{"compound": "triclinic HgGaAlS₃Se", "space_group": "No. 1", "system": "-2% (010) biaxial strain", "method": "r²SCAN", "longest distance from Hg to its first shell of neighbours [Å]": 2.634, "strain normal to the (010) plane [%]": 1.768}
{"compound": "monoclinic ordered HgBr₁.₅I₀.₅", "space_group": "No. 8", "system": "at p = 0.5 GPa", "method": "HSE06+D3", "longest distance from Hg to its first shell of neighbours [Å]": 2.634, "change in volume [%]": -6.909}
{"compound": "Be2Hg2STe3", "space_group": "Pmm2", "system": "-3% biaxial strain in the (001) plane", "method": "HSE06", "longest distance from Hg to its first shell of neighbours [Å]": 2.783, "strain normal to the (001) plane [%]": 3.045}
{"compound": "triclinic ordered Zn₁.₅Hg₀.₅WO₄", "space_group": "No. 1", "system": "-1.2% axial strain in the [001] direction", "method": "r²SCAN", "longest distance from Hg to its first shell of neighbours [Å]": 2.432, "mean transverse strain [%]": 0.297}